Simulation summary

At the harmonic transition-state theory on rev-vdW-DF2 level, the reaction Ru(PhEt)(chd)* + O* → Ru(PhEt)* + cyclo[CH(O)CH2CH2CHCHCH]* on Ru(0001) precovered with 7.5 O per nm² (1.59 nm² cell, PhEt: ethylbenzene, chd: 1,3-cyclohexadiene) (remark: this method missed its lab check on clean surfaces' barriers; only an estimate, as no saddle converged; may be too fast, as any rise to the separated fragments isn't counted) shows a base-10 logarithm of the per-site forward rate constant in s⁻¹ at 200 °C and unit coverages of -11.3, a base-10 logarithm of the per-site forward rate constant in s⁻¹ at 300 °C and unit coverages of -6.9 and a base-10 logarithm of the per-site forward rate constant in s⁻¹ at 400 °C and unit coverages of -3.9.